Simulation summary

According to r2SCAN+SOC, a (001) slab of AgMgF4 (P21/c) (8.1 Å film) (remark: doubtful: it includes the strain energy of another functional's geometry) has a surface energy σ of 0.61 J/m^2.